Calculated properties

crystal; symmetry; case; theory; shortest boron-silicon distance [Å]; shortest boron-molybdenum distance [Å]; d(B–nearest ideal Si site) [Å]
MoSi2; I4/mmm; B interstitial, ground-state configuration, B adjacent to 4 Si and 4 Mo; DFT-r2SCAN; 1.99; 2.48; 1.73